Q: What does PBE+U give for Sb2Cr4O11 (C2/m)?
A: The computed gap between filled and empty bands at the mesh's k-points, which can be wider than the band gap (0 if under 0.1 eV) is 0.00 eV.

Q: What does DFT (r2SCAN) give for Ge3Sb2S3Te3 (Cm) (-0.75% biaxial strain in the (100) plane)?
A: The energy relative to the unstrained cell is 0.742 meV/atom and the mean in-plane stress, positive in tension is -0.482 GPa.